Task: estimate the HSEsol result for SnGe$_{2}$Se$_{2}$Te [P3m1, no. 156].
Answer: calculated bandgap 0.64 eV

Task: estimate the PBE+D3(BJ) result for SnSiS$_{2}$Se$_{2}$ [Pm, no. 6] (remark: doubtful: the gap is so narrow that the bands may be crossed or inverted).
Answer: calculated bandgap 0.11 eV